Computed values

Compound; Symmetry; Case; Functional; Remark; Result; measured
triclinic C17H22B10; P-1; at 6 GPa; r2SCAN+D3(BJ); -; "longest center-to-vertex distance in the H coordination polyhedron 1.180 Å; volume change -19.70 %"; -
trigonal AlGa5B2N8; P3m1; at 12 GPa; HSE06; -; "calculated direct band gap 4.304 eV; hole conductivity effective mass (directional harmonic mean) 0.680 m₀"; -
tetragonal AgIr3Ti8; P4/mmm; on the lattice of Ti8Co3Ag; r²SCAN; -; "average distance from each atom to its closest neighbor 2.681 Å; average nearest-neighbor distance at the 8-coordinate Ir site 2.649 Å"; -
6H-SiC; P63mc; +5.4% shear strain between [11-20] and [1-100]; GLLB-SC; -; electron effective mass m* 0.48 m₀; unstrained SiC (6H, P63mc): electron mass 0.61 m_e
orthorhombic PdCs2F3I; Amm2; -; vdW-DF2; doubtful; hole conductivity effective mass (directional harmonic mean) 1.286 m₀; -
monoclinic Sn8TeO7; Cm; -; rev-vdW-DF2; -; electron effective mass m* 0.68 m₀; -
monoclinic SbAlCl6; C2/m; +1% biaxial strain in the (010) plane, other dimensions held; HSE06+D3; -; "average distance from each atom to its closest neighbor 2.206 Å; minimum first-shell distance around Sb 2.316 Å; longest center-to-vertex distance in the Sb coordination polyhedron 2.316 Å"; -
orthorhombic Au4HfScSi2; Amm2; on the lattice of ScHfPt4Si2; PBEsol; -; "density of states within about 0.2 eV of the Fermi energy 0.318 states/eV per atom; isotropic shear modulus μ (Hill approximation) 65.43 GPa; E_VRH 179.4 GPa; polycrystalline Poisson's ratio ν (Hill average) 0.371; vL (polycrystal) 4.743 km/s; shear sound speed (polycrystalline) 2.150 km/s"; -
cubic SnIrTiLi; F-43m; on the lattice of LiHfIrSn; BLYP; -; "C44 36.66 GPa; polycrystalline Poisson's ratio ν (Hill average) 0.346; vL (polycrystal) 4.018 km/s; shear sound speed (polycrystalline) 1.950 km/s; Debye temperature ΘD from the average sound velocity 250.8 K"; -
tetragonal Zn6CuMn; P4/mmm; +2% biaxial strain in the (001) plane; PBEsol; -; out-of-plane strain ε⊥ for the (001) orientation -2.902 %; -
rhombohedral SnGeSc4Se8; R3m; -; r²SCAN; -; hole conductivity effective mass (directional harmonic mean) 0.767 m₀; -
hexagonal Fe6PtPd; P-6m2; -; LAK; -; net magnetization 2.33 μB/atom; -
Sn2SBr2; R-3m; -; rev-vdW-DF2; -; electron effective mass m* 0.27 m₀; -
rhombohedral Co3FeSc2; R-3m; -0.8% biaxial strain in the (0001) plane; r²SCAN; -; calculated band gap 0.00 eV; -
monoclinic C4H10Cl2N10Zn; C2/c; at 8 GPa; r2SCAN+rVV10; doubtful; electron effective mass m* 7.23 m₀; -
rhombohedral ZrSc8N6; R-3; at 3 GPa; r²SCAN; -; volume change -2.147 %; -
orthorhombic Co5Cr2Ta; Cmmm; -; SevenNet-0 (machine-learned potential); -; softest optical mode frequency at q = 0 (negative if unstable) 78.49 cm⁻¹; -
6H-ZnS; -; +3% uniaxial strain along [11-20], other dimensions held; r²SCAN; -; calculated direct band gap 2.568 eV; unstrained ZnS (6H, P63mc): band gap 3.84 eV
tetragonal SiGe; I-4; -; HSE06; -; calculated band gap 1.08 eV; Si0.5Ge0.5 (alloy, amorphous): optical gap 1.45 eV (film, hydrogenated a-Si,Ge:H, about 50 at.% Ge, glow discharge, Tauc plot)
trigonal ZnSbAs; P3m1; -4.5% biaxial strain in the (0001) plane, other dimensions held; LAK; -; "density of states within about 0.2 eV of the Fermi energy 0.313 states/eV per atom; avg. Fermi velocity vF 10.80 10⁵ m/s"; -
MnCo5Ga2; I4/mmm; -; PBEsol+SOC; -; "density of states within about 0.2 eV of the Fermi energy 0.825 states/eV per atom; maximum local spin moment 2.819 μB; largest magnitude of the atomic orbital moment μL 0.069 μB"; -
tetragonal Co2B; I4/mcm; -; HSE06; -; calculated band gap 0.00 eV; band gap 0 eV (a metal, no gap)
tetragonal Cd4MgO5; I4/m; -; MACE-MPA-0 (machine-learned potential); -; formation energy per atom -1.45 eV/atom; -
orthorhombic Cr2Nb2RuN5; Imm2; -; PBEsol; -; "D_calc 8.043 g/cm3; average distance from each atom to its closest neighbor 2.073 Å; a-axis lattice constant 3.044 Å; lattice constant b 4.183 Å; c lattice constant 14.95 Å; average nearest-neighbor distance at the 6-coordinate Ru site 2.134 Å"; -
orthorhombic W3Ti2Ta3; Immm; -1.6% uniaxial strain along [001]; HSE06; -; calculated band gap 0.00 eV; -
tetragonal In2Zn5S8; I-4m2; -1.6% uniaxial strain along [110]; PET-OMat-S+D3(BJ) (machine-learned potential); -; V/N 21.2 Å^3/atom; -
rhombohedral CuPtO2; R-3m; -; SevenNet-0 (machine-learned potential); -; softest optical mode frequency at q = 0 (negative if unstable) 100.5 cm⁻¹; -
triclinic V9O17; P-1; -0.75% biaxial strain in the (001) plane; HSE06; doubtful: the cells may differ in a second way, such as a distortion that only some of them made, so their differences needn't come from the stated change; calculated band gap 0.49 eV; -
trigonal PtSnS4; P3m1; -1% biaxial strain in the (0001) plane; rev-vdW-DF2; -; out-of-plane strain ε⊥ for the (0001) orientation 1.113 %; -
trigonal GaIn5P3Sb3; P3m1; -; PET-MAD-S 1.6 (machine-learned potential); -; B0 53 GPa; -
rhombohedral Bi6O8Te; R-3; -; PBEsol; -; V/N 20.0 Å^3/atom; -
zinc-blende InSb; F-43m; -1.6% biaxial strain in the (110) plane; PBEsol; -; calculated band gap 0.00 eV; unstrained InSb (ZnS type, F-43m): band gap 0.17 eV (298 K)